{"compound": "a-InGaZnO (In:Ga:Zn = 2:1:1)", "system": "In atom (neighbours O at 2.10, 2.17, 2.19, 2.25, 2.31 and 2.32 Å; nearest metal Ga at 3.24 Å; 5.18 Å from the defect) at an O vacancy holding one H (charge 0; as H on metal; the missing O was bonded to 1 In, 1 Ga and 1 Zn; nearest metals Ga at 1.7 Å, Zn at 1.9 Å, In at 2.5 Å, In at 3.7 Å and In at 3.9 Å)", "method": "HSE06 on r²SCAN geometries", "remark": "a learned potential made the glass; it may ionize in a larger cell; this form is never the stable one in HSE06", "l = 0 component of the spin population in the atom's PAW augmentation sphere [electrons]": 0.006, "p spin population ρ_p inside the atom's PAW sphere [electrons]": 0.003, "on-site d spin population (PAW sphere) [electrons]": 0.002}
{"compound": "a-InGaZnO (In:Ga:Zn = 1:1:4)", "system": "Zn atom (neighbours O at 1.90, 1.95, 2.02 and 2.41 Å; nearest metal Zn at 2.74 Å; 3.15 Å from the defect) at an O vacancy with one H 2.2 Å away (charge 0; as H on metal; the missing O was bonded to 4 Zn; the metals nearest to the vacant site are Zn at 1.5 Å, Zn at 2.3 Å, Zn at 2.9 Å, Zn at 3.1 Å and Zn at 3.2 Å)", "method": "HSE06 on r²SCAN geometries", "remark": "a learned potential made the glass; it may ionize in a larger cell; this form is never the stable one in HSE06", "l = 0 component of the spin population in the atom's PAW augmentation sphere [electrons]": 0.009, "p spin population ρ_p inside the atom's PAW sphere [electrons]": 0.007, "on-site d spin population (PAW sphere) [electrons]": 0.012}
{"compound": "In-Ga-O in the amorphous phase (In:Ga at. ratio 1:2)", "system": "Ga atom (neighbours O at 1.80, 1.87 and 1.96 Å; nearest metal Ga at 2.86 Å; 4.01 Å from the defect) with the most spin in its sphere at an O vacancy holding one H (charge 0; as H on metal; the missing O was bonded to 2 In and 2 Ga; nearest metals Ga at 1.7 Å, Ga at 2.3 Å, In at 2.4 Å, In at 2.6 Å and Ga at 3.6 Å)", "method": "r²SCAN", "remark": "a learned potential made the glass; it may ionize in a larger cell; this form is never the stable one in HSE06", "l = 0 component of the spin population in the atom's PAW augmentation sphere [electrons]": 0.150, "p spin population ρ_p inside the atom's PAW sphere [electrons]": 0.096, "on-site d spin population (PAW sphere) [electrons]": 0.006}
{"compound": "Ga-Zn-O in the amorphous phase (Ga:Zn at. ratio 1:5)", "system": "O atom (neighbours Ga at 1.91 Å (which has 3 O), Zn at 2.01 Å (4 O), Zn at 2.09 Å (4 O), Zn at 2.11 Å (4 O); 3.04 Å from the defect) at an O vacancy holding one H (charge 0; as H on metal; the missing O was bonded to 1 Ga and 2 Zn; nearest metals Ga at 1.6 Å, Zn at 1.9 Å, Zn at 1.9 Å, Zn at 2.9 Å and Ga at 3.2 Å)", "method": "r²SCAN", "remark": "a learned potential made the glass; it may ionize in a larger cell; this form is never the stable one in HSE06", "l = 0 component of the spin population in the atom's PAW augmentation sphere [electrons]": 0.006, "p spin population ρ_p inside the atom's PAW sphere [electrons]": 0.055}
{"compound": "amorphous In-Ga-Zn oxide (In:Ga:Zn = 4:1:1)", "system": "Ga atom (neighbours O at 1.82 and 1.83 Å; H at 1.72 Å; nearest metal In at 3.02 Å; 1.72 Å from the defect) with the most spin in its sphere at an O vacancy holding one H (charge 0; as H on metal; the missing O was bonded to 3 In; nearest metals Ga at 2.0 Å, In at 2.3 Å, In at 2.3 Å, In at 2.6 Å and In at 3.7 Å)", "method": "LAK on r²SCAN geometries", "remark": "a learned potential made the glass; the structure isn't a minimum in HSE06; it may ionize in a larger cell; this form is never the stable one in HSE06", "l = 0 component of the spin population in the atom's PAW augmentation sphere [electrons]": 0.111, "p spin population ρ_p inside the atom's PAW sphere [electrons]": 0.114, "on-site d spin population (PAW sphere) [electrons]": 0.004}
{"compound": "amorphous In-Ga-Zn oxide (In:Ga:Zn = 1:1:2)", "system": "O atom (neighbours Ga at 1.82 Å (which has 4 O), Ga at 1.86 Å (3 O), Zn at 1.97 Å (4 O); 3.42 Å from the defect) at an O vacancy with one H 2.2 Å away (charge 0; as H on metal; the missing O was bonded to 2 Ga and 1 Zn; the metals nearest to the vacant site are Ga at 1.9 Å, Zn at 2.5 Å, Ga at 2.7 Å, Zn at 3.1 Å and Zn at 3.2 Å)", "method": "r²SCAN", "remark": "a learned potential made the glass; this form is never the stable one in HSE06", "l = 0 component of the spin population in the atom's PAW augmentation sphere [electrons]": 0.008, "p spin population ρ_p inside the atom's PAW sphere [electrons]": 0.061}
{"compound": "amorphous In-Zn oxide (In:Zn = 1:2)", "system": "O atom (neighbours Zn at 1.91 Å (which has 4 O), Zn at 2.00 Å (4 O), In at 2.15 Å (5 O), In at 2.27 Å (4 O); 2.49 Å from the defect) at an O vacancy with one H 3.9 Å away (charge 0; as H on metal; the missing O was bonded to 1 In and 3 Zn; the metals nearest to the vacant site are In at 1.9 Å, Zn at 1.9 Å, In at 2.4 Å, In at 2.6 Å and Zn at 3.2 Å)", "method": "HSE06 on r²SCAN geometries", "remark": "a learned potential made the glass; it may ionize in a larger cell; this form is never the stable one in HSE06", "l = 0 component of the spin population in the atom's PAW augmentation sphere [electrons]": 0.008, "p spin population ρ_p inside the atom's PAW sphere [electrons]": 0.070}
{"compound": "reduced-density amorphous InGaZnO4 (ρ = 5.53 g cm⁻³)", "system": "O atom (neighbours Ga at 1.82 Å (which has 4 O), Ga at 1.82 Å (3 O), In at 2.16 Å (6 O); 3.1 Å from the defect) at an O vacancy with one H 2.3 Å away (charge 0; as H on metal; the missing O was bonded to 1 Ga and 2 Zn; the metals nearest to the vacant site are Ga at 1.6 Å, Zn at 2.0 Å, Zn at 2.7 Å, Ga at 3.0 Å and Ga at 3.7 Å)", "method": "HSE06 on r²SCAN geometries", "remark": "a learned potential made the glass; the structure isn't a minimum in HSE06; it may ionize in a larger cell; this form is never the stable one in HSE06", "l = 0 component of the spin population in the atom's PAW augmentation sphere [electrons]": 0.006, "p spin population ρ_p inside the atom's PAW sphere [electrons]": 0.035}
{"compound": "Ga-Zn-O in the amorphous phase (Ga:Zn at. ratio 1:2)", "system": "H atom (neighbours Ga at 1.60 Å (which has 3 O), Zn at 1.82 Å (3 O); nearest O at 2.64 and 2.66 Å) at an O vacancy holding one H (charge 0; as H on metal; the missing O was bonded to 2 Ga and 1 Zn; nearest metals Zn at 1.6 Å, Ga at 2.0 Å, Ga at 2.6 Å, Ga at 3.2 Å and Zn at 3.2 Å)", "method": "LAK on r²SCAN geometries", "remark": "a learned potential made the glass; it may ionize in a larger cell; this form is never the stable one in HSE06", "l = 0 component of the spin population in the atom's PAW augmentation sphere [electrons]": 0.001}
{"compound": "amorphous In-Ga-Zn oxide (In:Ga:Zn = 4:2:3)", "system": "In atom (neighbours O at 2.07, 2.08, 2.08, 2.23 and 2.38 Å; nearest metal In at 2.97 Å; 6.09 Å from the defect) at an O vacancy holding one H (charge 0; as H on metal; the missing O was bonded to 2 In and 1 Zn; nearest metals Zn at 1.8 Å, In at 1.8 Å, In at 3.3 Å, Ga at 3.5 Å and In at 3.5 Å)", "method": "LAK on r²SCAN geometries", "remark": "a learned potential made the glass; it may ionize in a larger cell; this form is never the stable one in HSE06", "l = 0 component of the spin population in the atom's PAW augmentation sphere [electrons]": 0.002, "p spin population ρ_p inside the atom's PAW sphere [electrons]": -0.002, "on-site d spin population (PAW sphere) [electrons]": 0.001}
{"compound": "amorphous Ga-Zn oxide (Ga:Zn = 5:1)", "system": "O atom (neighbours Ga at 1.81 Å (which has 4 O), Ga at 1.87 Å (3 O), Ga at 2.12 Å (5 O); 3.41 Å from the defect) at an O vacancy holding one H (charge 0; as H on metal; the missing O was bonded to 2 Ga and 2 Zn; nearest metals Zn at 1.8 Å, Ga at 1.9 Å, Ga at 2.0 Å, Zn at 2.2 Å and Ga at 3.3 Å)", "method": "HSE06 on r²SCAN geometries", "remark": "a learned potential made the glass; it may ionize in a larger cell; this form is never the stable one in HSE06", "l = 0 component of the spin population in the atom's PAW augmentation sphere [electrons]": 0.011, "p spin population ρ_p inside the atom's PAW sphere [electrons]": 0.037}
{"compound": "a-InGaZnO (In:Ga:Zn = 2:3:1)", "system": "In atom (neighbours O at 2.06, 2.14, 2.16, 2.18, 2.29 and 2.42 Å; nearest metal Ga at 3.08 Å; 3.84 Å from the defect) at an O vacancy holding one H (charge 0; as H on metal; the missing O was bonded to 2 In, 1 Ga and 1 Zn; nearest metals In at 2.0 Å, Zn at 2.2 Å, Ga at 2.4 Å, In at 2.9 Å and Ga at 3.5 Å)", "method": "LAK on r²SCAN geometries", "remark": "a learned potential made the glass; it may ionize in a larger cell; this form is never the stable one in HSE06", "l = 0 component of the spin population in the atom's PAW augmentation sphere [electrons]": 0.002, "p spin population ρ_p inside the atom's PAW sphere [electrons]": 0.003, "on-site d spin population (PAW sphere) [electrons]": 0.001}
{"compound": "amorphous In-Ga oxide (In:Ga = 1:5)", "system": "O atom (neighbours Ga at 1.92 Å (which has 3 O), In at 2.13 Å (6 O); H at 0.982 Å; 0.98 Å from the defect) at an O vacancy with one H 3.1 Å away (charge 0; as a hydroxyl; the missing O was bonded to 1 In and 2 Ga; the metals nearest to the vacant site are Ga at 1.5 Å, Ga at 1.5 Å, Ga at 3.0 Å, In at 3.0 Å and In at 3.4 Å)", "method": "LAK on r²SCAN geometries", "remark": "a learned potential made the glass; this form is never the stable one in HSE06", "l = 0 component of the spin population in the atom's PAW augmentation sphere [electrons]": 0.006, "p spin population ρ_p inside the atom's PAW sphere [electrons]": 0.069}
{"compound": "amorphous In-Ga-Zn oxide (In:Ga:Zn = 2:1:3)", "system": "Zn atom (neighbours O at 1.88 and 1.94 Å; H at 1.66 Å; nearest metal Zn at 2.87 Å; 1.66 Å from the defect) at an O vacancy with one H 3.0 Å away (charge 0; as H on metal; the missing O was bonded to 2 In and 2 Zn; the metals nearest to the vacant site are In at 1.8 Å, Zn at 2.1 Å, Zn at 2.1 Å, Zn at 2.5 Å and Zn at 3.4 Å)", "method": "r²SCAN", "remark": "a learned potential made the glass; the structure isn't a minimum in HSE06; this form is never the stable one in HSE06", "l = 0 component of the spin population in the atom's PAW augmentation sphere [electrons]": 0.013, "p spin population ρ_p inside the atom's PAW sphere [electrons]": 0.026, "on-site d spin population (PAW sphere) [electrons]": 0.009}
{"compound": "amorphous Ga-Zn oxide (Ga:Zn = 1:1)", "system": "O atom (neighbours Ga at 1.84 Å (which has 4 O), Zn at 1.98 Å (4 O), Zn at 2.02 Å (3 O), Zn at 2.08 Å (5 O); 3.36 Å from the defect) at an O vacancy holding one H (charge 0; as H on metal; the missing O was bonded to 1 Ga and 3 Zn; nearest metals Zn at 1.8 Å, Ga at 1.9 Å, Zn at 1.9 Å, Zn at 2.0 Å and Zn at 3.7 Å)", "method": "r²SCAN", "remark": "a learned potential made the glass; it may ionize in a larger cell; this form is never the stable one in HSE06", "l = 0 component of the spin population in the atom's PAW augmentation sphere [electrons]": 0.006, "p spin population ρ_p inside the atom's PAW sphere [electrons]": 0.036}
{"compound": "Ga-Zn-O in the amorphous phase (Ga:Zn at. ratio 2:1)", "system": "O atom (neighbours Ga at 1.89 Å (which has 4 O), Ga at 1.89 Å (3 O), Zn at 1.97 Å (4 O); 3.04 Å from the defect) at an O vacancy (charge +1; the missing O was bonded to 2 Ga and 1 Zn; nearest metals Ga at 1.8 Å, Zn at 1.9 Å, Ga at 2.2 Å, Ga at 2.7 Å and Zn at 3.3 Å)", "method": "HSE06 on r²SCAN geometries", "remark": "a learned potential made the glass; this form is never the stable one in HSE06", "l = 0 component of the spin population in the atom's PAW augmentation sphere [electrons]": 0.005, "p spin population ρ_p inside the atom's PAW sphere [electrons]": 0.048}
{"compound": "a-InGaZnO (In:Ga:Zn = 3:2:1)", "system": "O atom (neighbours Ga at 1.88 Å (which has 4 O), Zn at 2.01 Å (4 O), In at 2.38 Å (6 O), In at 2.51 Å (6 O); 3.45 Å from the defect) at an O vacancy holding one H (charge 0; as H on metal; the missing O was bonded to 4 In; nearest metals In at 2.1 Å, In at 2.1 Å, In at 2.1 Å, In at 2.6 Å and In at 2.9 Å)", "method": "LAK on r²SCAN geometries", "remark": "a learned potential made the glass; it may ionize in a larger cell; this form is never the stable one in HSE06", "l = 0 component of the spin population in the atom's PAW augmentation sphere [electrons]": 0.010, "p spin population ρ_p inside the atom's PAW sphere [electrons]": 0.088}
{"compound": "a-InGaZnO (In:Ga:Zn = 1:3:6)", "system": "O atom (neighbours Ga at 1.89 Å (which has 3 O), Zn at 1.96 Å (4 O), Zn at 2.10 Å (4 O), In at 2.20 Å (5 O); H at 2.17 Å; 1.71 Å from the defect) at an O vacancy holding one H (charge 0; as H on metal; the missing O was bonded to 1 In, 2 Ga and 1 Zn; nearest metals Zn at 1.7 Å, Ga at 1.9 Å, Ga at 2.3 Å, In at 2.7 Å and Ga at 3.2 Å)", "method": "r²SCAN", "remark": "a learned potential made the glass; it may ionize in a larger cell; this form is never the stable one in HSE06", "l = 0 component of the spin population in the atom's PAW augmentation sphere [electrons]": 0.008, "p spin population ρ_p inside the atom's PAW sphere [electrons]": 0.062}
{"compound": "a-InGaZnO (In:Ga:Zn = 5:1:6)", "system": "In atom (neighbours O at 2.06, 2.08, 2.11 and 2.26 Å; nearest metal In at 2.97 Å; 1.98 Å from the defect) at an O vacancy holding one H (charge 0; as H on metal; the missing O was bonded to 2 In and 2 Zn; nearest metals Zn at 1.9 Å, In at 2.0 Å, In at 2.0 Å, Zn at 2.3 Å and Zn at 3.1 Å)", "method": "HSE06 on r²SCAN geometries", "remark": "a learned potential made the glass; it may ionize in a larger cell; this form is never the stable one in HSE06", "l = 0 component of the spin population in the atom's PAW augmentation sphere [electrons]": 0.011, "p spin population ρ_p inside the atom's PAW sphere [electrons]": 0.010, "on-site d spin population (PAW sphere) [electrons]": 0.005}